Simulation summary

crystal; space group; system; theory; result
MnPtNi2; I-4m2; Zn atom occupying a Pt lattice site, on 1 of 8 sublattice sites; DFT (PBEsol); "lattice constant a 3.614 Å; lattice constant c 7.306 Å; mean distance from the doped site to its 12 nearest neighbours 2.542 Å; change in volume per atom -0.548 %"
MgYPd2(110) surface; P4/mmm; thickness t = 4.8 Å; PET-OMat-S (machine-learned potential); surface energy 0.92 J/m2
PdCo2NiGe2; P3m1; (11-20) surface, 6.0 Å film; r2SCAN meta-GGA; "density of states within about 0.2 eV of the Fermi level 0.502 states/eV per atom; spin polarisation near the Fermi level -14.44 %; largest spin moment on one atom 1.642 μB"
Ca2MnBr6; -; neutral Ca vacancy in a sheet, 27-atom cell; HSE06 hybrid DFT; electron affinity 6.43 eV